Computed values

We ran ωB97M-V/SMD//B3LYP-D4 on the intermediate in the aqueous cleavage of the Si-O bond of C8H24O4Si4 (SMILES C[Si]1(C)O[Si](C)(C)O[Si:1](C)(C)[O:2][Si](C)(C)O1, between its mapped atoms) by OH⁻ (3 further explicit waters, etchant at 1 mol/L, associative path; at this point: adduct) and found that its Si(central)–O(leaving) Wiberg index is 0.45, its intrinsic atomic orbital partial charge on the central silicon atom is 1.63 e and its IAO charge on the leaving O is -1.00 e.

We ran ωB97M-V/SMD//B3LYP-D4 on the first intermediate in the aqueous cleavage of the Si-O bond of Si(OSiH3)F2-OSiH3 (a cluster model of SiO2) by water (helped by F⁻) (3 further explicit waters, etchant at 1 mol/L, associative path; at this point: adduct) and found that its Si(central)–O(leaving) Wiberg index is 0.68, its intrinsic atomic orbital partial charge on the central silicon atom is 1.96 e and its IAO charge on the leaving O is -1.02 e.

We ran ωB97M-V/SMD//B3LYP-D4 on TS1 (Si(OSiH3)F2-OSiH3 + HF, Si–O cleavage, SiO2 cluster model, aq.) (2 further explicit waters, etchant at 1 mol/L, associative path; at this point: Si-F forms and H transfer) and found that its Si(central)–O(leaving) Wiberg index is 0.75, its intrinsic atomic orbital partial charge on the central silicon atom is 2.02 e, its IAO charge on the leaving O is -1.01 e and its Wiberg bond order (WBO) of the forming silicon–fluorine bond is 0.19.

When the second intermediate in the aqueous cleavage of the Si-O bond of Si(CH(CH3)2)(OH)2-OSiH3 (a cluster model of a low-k film or a silane's monolayer) by HF with H3O⁺ (3 further explicit waters, etchant at 1 mol/L, its parts already together, associative path; at this point: adduct) is calculated with ωB97M-V/SMD//B3LYP-D4, the Si(central)–O(leaving) Wiberg index is 0.32, the intrinsic atomic orbital partial charge on the central silicon atom is 1.83 e, the IAO charge on the leaving O is -0.84 e and the Wiberg index of the Si–F bond just formed is 0.54.